NiV (No. 221); DFT-LDA; density of states within about 0.2 eV of the Fermi energy: 1.965 states/eV per atom; mean carrier speed at the Fermi energy: 2.494 10⁵ m/s; highest spin moment of any atom: 0.000 μB
TiTaCu (P4/nmm); optPBE-vdW; formation energy: -0.08 eV per atom
InSn₇ (No. 121); GGA-PBEsol; lowest ω_opt(Γ) (< 0 if imaginary): 21.10 cm^-1
CoPt₂Pd₂ (No. 107), in the CoPt₂Ni₂ lattice; rev-vdW-DF2; density of states within about 0.2 eV of the Fermi energy: 1.298 states/eV per atom; spin polarization near the Fermi level: -8.91 %; highest spin moment of any atom: 1.676 μB
La₂Cr₂O₃Se₂ (No. 139); GGA-PBEsol (remark: not the ground state); cell volume per atom: 16.4 Å^3/atom
Ta₂IrCo₅ (No. 38); rev-vdW-DF2; formation energy: -0.33 eV per atom
Al5AsSb4 (Imm2); HLE16; calculated band-gap energy: 1.26 eV
scheelite SrWO₄; HSE; calculated band-gap energy: 6.01 eV
BaLa2O2 (I4/mmm), on the lattice of BaY2O2; HISS; density of states within about 0.2 eV of the Fermi energy: 0.617 states/eV per atom
Ba₂CdTe₂F₂ (No. 115); HSE; calculated smallest direct gap: 2.567 eV
CsKRb₂Te₂ (No. 164); r²SCAN; Debye temperature (elastic): 117.9 K
Hf₂Sn (No. 65); HSE (remark: without LO-TO splitting); top zone-centre optical mode: 176 cm^-1
TaBiO₅ (No. 15); r²SCAN+D3(BJ); cell volume per atom: 16.7 Å^3/atom
TaInS₂ (No. 187); HSE; density of states within about 0.2 eV of the Fermi energy: 0.333 states/eV per atom; mean carrier speed at the Fermi energy: 5.103 10⁵ m/s
Nb3Mo4Cu (I4/mmm); r²SCAN; lowest ω_opt(Γ) (< 0 if imaginary): 106.0 cm^-1
Zn6STe5 (C222); r²SCANh; calculated smallest direct gap: 2.234 eV